Simulation summary

1. rhombohedral Cl1 P1 Si1 (space group R3m, no. 160): r²SCAN+rVV10 net magnetic moment μ 0.00 μ_B/atom
2. Bi2O3 (space group P-421c): HSE06 calculated min. direct gap 2.68 eV [observed: band gap = 2.58 eV (β, tetragonal)]